Calculated properties

Crystal & Space group & System & Functional & Work function [eV] \\
\hline
Ti4MoCo3 & P4/mmm & (110) surface, 6.4 Å film & HSE12 & 4.43 \\